Calculated properties

r2SCAN+rVV10 gives ordered W<sub>3</sub>Se<sub>0.5</sub>S<sub>1.5</sub> (Amm2, No. 38) a unit cell dimension a of 4.160 Å, a lattice parameter b of 4.159 Å, a c-axis length of 19.60 Å, a theoretical density of 12.52 g/cm^3 and a mean nearest-neighbor separation of 2.536 Å. r2SCAN gives TiHfSr<sub>3</sub>O<sub>7</sub> (I4mm, No. 107) (+1.5% biaxial strain parallel to (110)) a unit cell dimension a of 4.028 Å, a c-axis length of 20.89 Å, a theoretical density of 5.893 g/cm^3, a mean nearest-neighbor separation of 2.152 Å, a minimum first-shell distance around Ti of 1.938 Å and a distance from Ti to its farthest first-shell neighbor of 2.015 Å.